First-principles data

Formula, Space group, Case, Theory, Remark, Fermi contact hyperfine parameter a of ¹¹⁵In [MHz], Axial hyperfine parameter b for indium-115 (with A∥ = a + 2b) [MHz]
bixbyite indium sesquioxide, "Ia3̄, cubic", "Si–Zn defect pair (Si(In)–Zn(In)), charge +1, spin 1/2, on the In site with 6 O at a mean 2.19 Å and the In site with 6 O at a mean 2.19 Å, about C1 symmetry, nucleus: In with 5 O at 2.09 to 2.19 Å, 4.31 Å from the atom with the most spin", r²SCAN on HSE06 geometries, "a lower, rearranged state exists; the isotropic part lacks core polarization", -20.1, 0.30